GGA-PBEsol run on LaTiNi2Ge2 (space group P-3m1), +3% biaxial (0001) strain at constant perpendicular cell length finished: density of states within about 0.2 eV of the Fermi energy = 0.721 states/eV per atom, strain energy = 28.25 meV atom⁻¹, mean in-plane stress σ_∥ (positive = tensile) = 8.730 GPa
GGA-PBEsol run on rutile VO2 (space group P42/mnm), +1.5% uniaxial strain along [110] finished: density of states within about 0.2 eV of the Fermi energy = 0.518 states/eV per atom, spin polarization near the Fermi level = 79.28 %, max. atomic spin moment m_s = 0.805 μB, strain energy = 3.053 meV atom⁻¹, axial stress under uniaxial loading (tensile positive) = 6.728 GPa
WC run on InBi (space group P4/nmm), +1.6% (110) biaxial strain (remark: doubtful: the k-mesh, or the interpolation on it, may be too coarse) finished: density of states within about 0.2 eV of the Fermi energy = 0.264 states/eV per atom, ⟨v_F⟩ = 5.722 10⁵ m/s
OFR2 run on V2CrSi6 (space group C222), +3% (100) biaxial strain finished: density of states within about 0.2 eV of the Fermi energy = 0.625 states/eV per atom
r²SCAN run on Re8Ge (space group I4/mmm) finished: density of states within about 0.2 eV of the Fermi energy = 0.656 states/eV per atom
DFT-LDA run on TiIn2AlO6 (space group R3), +1% (0001) biaxial strain finished: density of states within about 0.2 eV of the Fermi energy = 0.462 states/eV per atom, spin polarization near the Fermi level = 86.95 %, max. atomic spin moment m_s = 0.633 μB
HSE run on Ca2Pt2Zn (space group Immm) finished: density of states within about 0.2 eV of the Fermi energy = 0.325 states/eV per atom
GGA-PBEsol run on TiMoMn4 (space group F-43m), -1.6% (001) biaxial strain (remark: doubtful: the average over energy may be far from the value at the Fermi level itself, and can even change the other way) finished: density of states within about 0.2 eV of the Fermi energy = 1.539 states/eV per atom
TPSS run on Co2ZrSi2 (space group I4/mmm), uniaxially strained by -3% along [100] finished: density of states within about 0.2 eV of the Fermi energy = 0.459 states/eV per atom
SG4 run on CaYPd4Si2P2 (space group P4mm), uniaxially strained by +1% along [110] finished: density of states within about 0.2 eV of the Fermi energy = 0.400 states/eV per atom, strain energy = 0.500 meV atom⁻¹, axial stress under uniaxial loading (tensile positive) = 1.005 GPa
GGA-PBEsol run on Hf5Mn4Cu (space group P4/mmm), -2.4% uniaxial strain along [110] finished: density of states within about 0.2 eV of the Fermi energy = 1.045 states/eV per atom, spin polarization near the Fermi level = -34.86 %, max. atomic spin moment m_s = 0.885 μB, strain energy = 3.632 meV atom⁻¹, axial stress under uniaxial loading (tensile positive) = -3.194 GPa
TM run on NbSn2Se6 (space group C2/m) finished: density of states within about 0.2 eV of the Fermi energy = 0.228 states/eV per atom
HSE run on Mg4IrPtAl2 (space group P-6m2), -2% (0001) biaxial strain (remark: doubtful) finished: density of states within about 0.2 eV of the Fermi energy = 0.291 states/eV per atom
HSE run on FePt2Pd6 (space group C2/m) finished: density of states within about 0.2 eV of the Fermi energy = 0.490 states/eV per atom, spin polarization near the Fermi level = -52.05 %, max. atomic spin moment m_s = 3.847 μB
r²SCAN run on Ta7W (space group Cmmm), uniaxially strained by +1% along [100] finished: density of states within about 0.2 eV of the Fermi energy = 1.162 states/eV per atom, strain energy = 0.919 meV atom⁻¹, axial stress under uniaxial loading (tensile positive) = 1.437 GPa
SCAN run on HfMnCrO6 (space group P312) finished: density of states within about 0.2 eV of the Fermi energy = 0.347 states/eV per atom, spin polarization near the Fermi level = 100 %, max. atomic spin moment m_s = 2.708 μB